First-principles data

r2SCAN meta-GGA gives tetragonal In6ZnGeN8 (space group P-42m, #111) a formation energy from the elements of -0.08 eV/atom.
r2SCAN meta-GGA predicts that FrPtO2 (space group Cmcm) has a formation energy from the elements of -1.01 eV/atom.